Crystal  System  Theory  Remark  Result
tetragonal (P42/nmc) Hf<sub>0.25</sub>Zr<sub>0.75</sub>O<sub>2</sub>:Y with Y at a cation-site fraction of 12.5% and compensating V_O at an O-site fraction of 3.12%  stress-free, Zr<sub>21</sub>Hf<sub>7</sub>Y<sub>4</sub>O<sub>62</sub> SQS supercell, one configuration  r²SCAN+rVV10  the tetragonal cell is distorted, and is tetragonal only on average  volume per cation site 33.77 Å³
interstitial fluorine in amorphous indium gallium zinc oxide (In:Ga:Zn = 1:3:6)  at a site where it rests at charge -1 as a fluoride ion, with F bonded to Zn at 2.07 Å, Ga at 2.17 Å, In at 2.26 Å, Zn at 2.27 Å, Fermi level at the conduction band minimum, against ½F2  HSE06 hybrid DFT  a learned potential made the glass; not checked against measurements; one site in one model  formation energy (charge -1) -3.23 eV
one added water molecule (whole or as two hydroxyls) in amorphous In-Zn oxide (In:Zn = 2:1)  at a site beside a void where it rests at charge 0 as two hydroxyls, with O bonded to Zn at 1.94 Å, In at 2.18 Å, Zn at 2.23 Å, and O bonded to Zn at 2.20 Å, In at 2.20 Å, In at 2.21 Å  HSE06 (relaxed in HSE06)  a learned potential made the glass; not checked against measurements, and a related check on crystals missed; one site in one model  energy as two hydroxyls less that as the whole molecule -0.44 eV
Al(NMe2)3 adsorbed on α-quartz SiO2(0001) with 9.7 geminal silanols per nm²  coverage 0.70 per nm², reacted: AlC6H20N3 (with H2 from the surface, on O)  r²SCAN+rVV10  this method missed its lab check; counts from the monomer, though the vapour can be largely dimers; other products may be lower  reactive adsorption energy from the gas (negative if exothermic) -2.54 eV
isolated system of one neutral antimony atom and one neutral thallium atom  lowest electronic state found, relative to the separated-atom limit  scalar-relativistic LDA  not checked against measurements; lacks spin-orbit coupling, which matters here  interaction energy (2 Å apart) 2.237 eV; interaction energy (2.2 Å apart) -0.400 eV; interaction energy (2.4 Å apart) -1.580 eV; interaction energy (2.6 Å apart) -2.048 eV
wet-etch reaction in which HF in water breaks the Si-Si bond of silicon modeled as a SiH<sub>2</sub>(OH)-SiH<sub>3</sub> cluster  3 extra explicit H2O, [etchant] = 1 M, associative pathway  PBE0-D3(BJ)/SMD//B3LYP-D4  this method missed its lab check; in ωB97M-V/SMD it lies below a neighboring minimum, so is no barrier from that side  Gibbs energy of the first transition state relative to the separated reactants (Si-F forms and 2 H transfers, 25 °C) 53.9 kJ/mol; Gibbs energy of the third transition state relative to the separated reactants (3 H transfers, 25 °C) 69.6 kJ/mol
splitting of chemisorbed Rh(PF<sub>3</sub>) into a rhodium adatom and adsorbed PF<sub>3</sub> on Rh(111)  -  optB88-vdW//rev-vdW-DF2  the same calculation in rev-vdW-DF2 missed its lab check  activation barrier from the adsorbed reactant 0.15 eV
amorphous Si<sub>3</sub>N<sub>4</sub> surface with 4.3 NH<sub>2</sub> nm⁻² and 4.3 NH nm⁻²  inhibitor layer of ethanol (bound by EtOH → C2H5O* + H*, opening a bond of the surface), A = 1.16 nm² per cell  rev-vdW-DF2//r²SCAN+rVV10  r2SCAN+rVV10 missed its lab check on layers' densities and losses; one more molecule would fit; one patch of a glass that a learned potential made; sensitive to the site; the slab has a lower form; this layer may not form  reaction energy per added molecule (from 0.9 to 1.7 per nm²) -1.32 eV; reaction energy per added molecule (from 1.7 to 2.6 per nm²) -0.81 eV
gaseous Mo(OH)4  name: tetrahydroxomolybdenum  PBE0-D3(BJ)//ωB97X-D3(BJ)  the singlet is spin-contaminated, so the true gap may differ much  electronic energy of the singlet relative to the triplet 0.31 eV
the gas-phase reaction Hf(OEt)4 → HfH(OEt)3 + MeCHO  -  r²SCAN-D4//PBE0-D3(BJ)  not checked against measurements  reaction enthalpy at 298 K 224.8 kJ/mol
atomic F adsorbed on hydroxylated monoclinic HfO2(-111), with 2.3 terminal OH, 2.3 bridging OH and 2.3 H2O per nm²  0.76 adsorbates per nm²  ωB97M-V//r²SCAN+rVV10  not checked against measurements  adsorption energy (negative if bound) -2.28 eV; adsorption energy (against half a free F2 molecule) -1.46 eV
gaseous WCl5(SMe2)⁻  triplet, anion of: pentachloro(dimethyl sulfide)tungsten  ωB97X-D3(BJ)  -  largest Cl-W-S angle 180 degrees